Tl3Er2YSe6 (C2/m)
functional: r²SCAN+rVV10 shifted to the HSE06 gap
remark: 4f levels left out
computed onset above band gap: 1.29 eV
onset of direct absorption at 10 per μm: 3.42 eV
direct absorption at 589 nm: 0.00 per μm
efficiency of an ideal solar cell 0.5 μm thick by direct absorption: 3.0 %

RaPb2S3 (Immm)
functional: r²SCAN+rVV10 shifted to the HSE06 gap
computed onset above band gap: 0.12 eV
onset of direct absorption at 10 per μm: 2.44 eV
direct absorption at 589 nm: 0.00 per μm
efficiency of an ideal solar cell 0.5 μm thick by direct absorption: 15.8 %

Al2AmSi2O8 (P-3c1)
functional: r²SCAN shifted to the HSE06 gap
computed onset above band gap: 1.74 eV
onset of direct absorption at 10 per μm: 4.22 eV
direct absorption at 589 nm: 0.066 per μm
efficiency of an ideal solar cell 0.5 μm thick by direct absorption: 2.4 %

Ge3Te2Se (Pmmn)
functional: r²SCAN+rVV10 shifted to the HSE06 gap
computed onset above band gap: 0.12 eV
onset of direct absorption at 10 per μm: 0.93 eV
direct absorption at 589 nm: 140 per μm
efficiency of an ideal solar cell 0.5 μm thick by direct absorption: 15.0 %

KGaSb4 (Pnma)
functional: r²SCAN+rVV10 shifted to the HSE06 gap
computed onset above band gap: 0.14 eV
onset of direct absorption at 10 per μm: 1.98 eV
direct absorption at 589 nm: 17 per μm
efficiency of an ideal solar cell 0.5 μm thick by direct absorption: 22.1 %

LaAcIn2Se4 (P2/m)
functional: r²SCAN+rVV10 shifted to the HSE06 gap
computed onset above band gap: 0.80 eV
onset of direct absorption at 10 per μm: 3.00 eV
direct absorption at 589 nm: 0.37 per μm
efficiency of an ideal solar cell 0.5 μm thick by direct absorption: 11.2 %

KCr2SnO8 (P1)
functional: r²SCAN+U shifted to the HSE06 gap
computed onset above band gap: 0.02 eV
onset of direct absorption at 10 per μm: 1.88 eV
direct absorption at 589 nm: 20 per μm
efficiency of an ideal solar cell 0.5 μm thick by direct absorption: 16.6 %

La2ThPN5 (I4/mcm)
functional: r²SCAN shifted to the HSE06 gap
computed onset above band gap: 0.29 eV
onset of direct absorption at 10 per μm: 3.24 eV
direct absorption at 589 nm: 0.00 per μm
efficiency of an ideal solar cell 0.5 μm thick by direct absorption: 12.2 %

SrPu2H8 (C2/m)
functional: r²SCAN shifted to the HSE06 gap
computed onset above band gap: 0.26 eV
onset of direct absorption at 10 per μm: 2.80 eV
direct absorption at 589 nm: 0.00 per μm
efficiency of an ideal solar cell 0.5 μm thick by direct absorption: 6.6 %

Ba5Mo2N7 (P-1)
functional: r²SCAN shifted to the HSE06 gap
computed onset above band gap: 0.13 eV
onset of direct absorption at 10 per μm: 3.25 eV
direct absorption at 589 nm: 1.8 per μm
efficiency of an ideal solar cell 0.5 μm thick by direct absorption: 23.3 %

CaCu2S2 (P-3m1)
functional: r²SCAN shifted to the HSE06 gap
computed onset above band gap: 0.09 eV
onset of direct absorption at 10 per μm: 3.45 eV
direct absorption at 589 nm: 0.00 per μm
efficiency of an ideal solar cell 0.5 μm thick by direct absorption: 11.9 %

Cs2GeP2 (Ibam)
functional: r²SCAN+rVV10 shifted to the HSE06 gap
computed onset above band gap: 0.51 eV
onset of direct absorption at 10 per μm: 2.61 eV
direct absorption at 589 nm: 0.00 per μm
efficiency of an ideal solar cell 0.5 μm thick by direct absorption: 10.6 %

BaMo6O10 (Pnma)
functional: r²SCAN+U shifted to the HSE06 gap
computed onset above band gap: 0.22 eV
onset of direct absorption at 10 per μm: 1.12 eV
direct absorption at 589 nm: 16 per μm
efficiency of an ideal solar cell 0.5 μm thick by direct absorption: 23.1 %

C15H10BF2N3O2 (P-1)
functional: r²SCAN+rVV10 shifted to the HSE06 gap
computed onset above band gap: 0.00 eV
onset of direct absorption at 10 per μm: 2.24 eV
direct absorption at 589 nm: 0.00 per μm
efficiency of an ideal solar cell 0.5 μm thick by direct absorption: 17.6 %

Sn2OBrF (Cmme)
functional: r²SCAN shifted to the HSE06 gap
computed onset above band gap: 0.33 eV
onset of direct absorption at 10 per μm: 3.68 eV
direct absorption at 589 nm: 0.00 per μm
efficiency of an ideal solar cell 0.5 μm thick by direct absorption: 6.5 %

ErHPo (P-6m2)
functional: r²SCAN shifted to the HSE06 gap
remark: 4f levels left out
computed onset above band gap: 0.24 eV
onset of direct absorption at 10 per μm: 2.86 eV
direct absorption at 589 nm: 0.00 per μm
efficiency of an ideal solar cell 0.5 μm thick by direct absorption: 15.5 %

RbLa2CuSe4 (Cmcm)
functional: r²SCAN+rVV10 shifted to the HSE06 gap
computed onset above band gap: 1.05 eV
onset of direct absorption at 10 per μm: 3.19 eV
direct absorption at 589 nm: 0.69 per μm
efficiency of an ideal solar cell 0.5 μm thick by direct absorption: 12.4 %

Cs2Pd3S4 (Fmmm)
functional: r²SCAN+rVV10 shifted to the HSE06 gap
computed onset above band gap: 0.14 eV
onset of direct absorption at 10 per μm: 2.72 eV
direct absorption at 589 nm: 0.00 per μm
efficiency of an ideal solar cell 0.5 μm thick by direct absorption: 11.7 %

NaSrAs (P-62m)
functional: r²SCAN+rVV10 shifted to the HSE06 gap
computed onset above band gap: 0.16 eV
onset of direct absorption at 10 per μm: 2.45 eV
direct absorption at 589 nm: 4.2 per μm
efficiency of an ideal solar cell 0.5 μm thick by direct absorption: 26.1 %

C18H13N5 (P-1)
functional: r²SCAN+rVV10 shifted to the HSE06 gap
computed onset above band gap: 0.00 eV
onset of direct absorption at 10 per μm: 3.68 eV
direct absorption at 589 nm: 0.00 per μm
efficiency of an ideal solar cell 0.5 μm thick by direct absorption: 19.4 %

InNpI6 (C2)
functional: r²SCAN+rVV10 shifted to the HSE06 gap
computed onset above band gap: 0.10 eV
onset of direct absorption at 10 per μm: 2.32 eV
direct absorption at 589 nm: 1.4 per μm
efficiency of an ideal solar cell 0.5 μm thick by direct absorption: 15.5 %

La2YAgS5 (Cmc21)
functional: r²SCAN shifted to the HSE06 gap
computed onset above band gap: 0.65 eV
onset of direct absorption at 10 per μm: 3.02 eV
direct absorption at 589 nm: 3.0 per μm
efficiency of an ideal solar cell 0.5 μm thick by direct absorption: 19.3 %

BaGe7P12 (R-3)
functional: r²SCAN shifted to the HSE06 gap
computed onset above band gap: 0.14 eV
onset of direct absorption at 10 per μm: 2.27 eV
direct absorption at 589 nm: 3.9 per μm
efficiency of an ideal solar cell 0.5 μm thick by direct absorption: 24.5 %

Ba2CrO5 (C2/m)
functional: r²SCAN shifted to the HSE06 gap
computed onset above band gap: 0.08 eV
onset of direct absorption at 10 per μm: 2.87 eV
direct absorption at 589 nm: 0.00 per μm
efficiency of an ideal solar cell 0.5 μm thick by direct absorption: 12.7 %

RbLuSe4 (P4/nbm)
functional: r²SCAN+rVV10 shifted to the HSE06 gap
computed onset above band gap: 1.35 eV
onset of direct absorption at 10 per μm: 2.73 eV
direct absorption at 589 nm: 0.00 per μm
efficiency of an ideal solar cell 0.5 μm thick by direct absorption: 5.0 %

RaAg2O4 (I41/a)
functional: r²SCAN shifted to the HSE06 gap
computed onset above band gap: 0.05 eV
onset of direct absorption at 10 per μm: 2.79 eV
direct absorption at 589 nm: 0.00 per μm
efficiency of an ideal solar cell 0.5 μm thick by direct absorption: 13.0 %

K4Cd2SnGe (Amm2)
functional: r²SCAN shifted to the HSE06 gap
computed onset above band gap: 0.33 eV
onset of direct absorption at 10 per μm: 1.60 eV
direct absorption at 589 nm: 49 per μm
efficiency of an ideal solar cell 0.5 μm thick by direct absorption: 5.5 %

VHTeSe (R3m)
functional: r²SCAN+rVV10 shifted to the HSE06 gap
computed onset above band gap: 0.61 eV
onset of direct absorption at 10 per μm: 1.95 eV
direct absorption at 589 nm: 24 per μm
efficiency of an ideal solar cell 0.5 μm thick by direct absorption: 15.8 %

C19H15BBrNO2 (P-1)
functional: r²SCAN+rVV10 shifted to the HSE06 gap
computed onset above band gap: 0.00 eV
onset of direct absorption at 10 per μm: 2.77 eV
direct absorption at 589 nm: 0.00 per μm
efficiency of an ideal solar cell 0.5 μm thick by direct absorption: 8.1 %

CsLiHfSe3 (Cmcm)
functional: r²SCAN+rVV10 shifted to the HSE06 gap
computed onset above band gap: 0.06 eV
onset of direct absorption at 10 per μm: 2.69 eV
direct absorption at 589 nm: 4.4 per μm
efficiency of an ideal solar cell 0.5 μm thick by direct absorption: 22.8 %

Tl2(SH)Cl (P21/m)
functional: r²SCAN+rVV10 shifted to the HSE06 gap
computed onset above band gap: 0.04 eV
onset of direct absorption at 10 per μm: 3.13 eV
direct absorption at 589 nm: 0.00 per μm
efficiency of an ideal solar cell 0.5 μm thick by direct absorption: 12.7 %

SrAgSb (P63/mmc)
functional: r²SCAN+rVV10 shifted to the HSE06 gap
computed onset above band gap: 0.59 eV
onset of direct absorption at 10 per μm: 1.92 eV
direct absorption at 589 nm: 14 per μm
efficiency of an ideal solar cell 0.5 μm thick by direct absorption: 7.7 %